Zn3BeSe4 (I-42m); r²SCAN; bulk modulus 69 GPa
K2HgSnTe4 (I-42m); r²SCAN; bulk modulus 18 GPa